Compound; System; Method; Result
silanol-terminated SiO2(101) in the α-cristobalite structure, αOH = 4.9 OH/nm² (single silanols only); "reaction O-Zr(C5H5)(NMe2)2* + OH → O-Zr(C5H5)(NMe2)(OH)* + NMe2 (ligand's substitution by a radical; following O-H* + ZrCp(NMe2)3 → O-Zr(C5H5)(NMe2)2* + HNMe2; the grafted Zr is bonded to one O of the surface), 1.63 nm² cell"; r2SCAN+rVV10; length of the newly formed Zr-O bond in the product 2.00 angstrom
α-Al2O3(0001) hydroxylated to 15.3 bridging OH/nm²; reaction O-H* + ZrI4 → O-ZrI3* + HI (first ligand exchange), 1.37 nm² cell; r2SCAN+rVV10; new Zr-O bond length in the product 1.97 angstrom